Computed values

Formula; Space group; Case; Method; Remark; Result
corundum (Al2O3); -; P-for-O substitution (PO), spin-polarized, total moment 1 μB at charge state +2 and 0 μB at charge state +1, not the lowest-energy structure but a metastable one at charge state +1; HISS; "one charge is never the lowest (negative U); such values missed their lab check"; "Franck–Condon relaxation energy in charge state +2 after a vertical transition from charge state +1 1.50 eV; SHR in charge state +2, from the geometry of charge state +1 29; effective vibrational energy ħΩ of the charge +2 state along the +2/+1 configuration coordinate 44 meV; Franck–Condon relaxation energy in charge state +1 after a vertical transition from charge state +2 1.66 eV; SHR in charge state +1, from the geometry of charge state +2 32; effective vibrational energy ħΩ of the charge +1 state along the +2/+1 configuration coordinate 45 meV"
orthorhombic Ru2Si; No. 62; freestanding 0.45-nm-diameter nanowire oriented along the [001] direction, 9-atom Ru6Si3 repeat unit, axial transport at 300 K; RPBE on rescaled r2SCAN geometries; "not checked against measurements; partly reconstructed from the ideal cut"; "ballistic conductance at E − EF = -0.2 eV 1.37 G₀; ballistic conductance at E − EF = -0.1 eV 0.745 G₀; ballistic conductance at E − EF = +0.1 eV 0.651 G₀; ballistic conductance at E − EF = +0.2 eV 1.02 G₀"